HfCl₄ adsorbed on tetragonal SrTiO₃(001) with a hydroxylated SrO termination carrying 3.3 OH shared between two Sr atoms and 3.3 lattice OH per square nanometre, coverage 0.83 per nm², intact; HSE06-D3//r2SCAN+rVV10 (remark: not checked against measurements; the real surface's reconstruction is left out; the surface is metastable, as it has a lower form; a bond of the surface opens); E_ads (negative for stable adsorption): -4.41 eV
methylated amorphous SiO2 (a model of SiOCH), with 2.8 Si-CH3 and 1.4 OH per nm², reaction O-H* + hexyne → O-(hexyne·H)* (hexyne = 3-hexyne), 1.45 nm² cell, gas at 10 Pa; transition-state theory on rev-vdW-DF2//r2SCAN+rVV10 (remark: this method missed its lab check on sticking probabilities; one patch of a glass that a learned potential made; the slab may have a lower form); base-10 logarithm of the per-site net rate in s⁻¹ at 150 °C, assuming no competing reactions: -14.5; base-10 logarithm of the per-site net rate in s⁻¹ at 250 °C, assuming no competing reactions: -11.9; base-10 logarithm of the per-site net rate in s⁻¹ at 350 °C, assuming no competing reactions: -10.2; base-10 logarithm of the per-site net rate in s⁻¹ at 450 °C, assuming no competing reactions: -8.8